{"formula": "hydroxylated (0001) surface of α-Al2O3 with a bridging OH coverage of 15.3 per nm²", "case": "ordered monolayer of the aminosilane C10H17NSi (O-H* + R-SiMe2(NMe2) → O-SiMe2R* + HNMe2, R = phenyl), 2.04 molecules per square nanometre, with 2 in the computational cell", "xc": "BEEF-vdW on rev-vdW-DF2 geometries", "remark": "not checked against measurements", "reaction energy per molecule relative to the uncoated surface and gas-phase molecules (negative = favorable) [eV]": -0.35}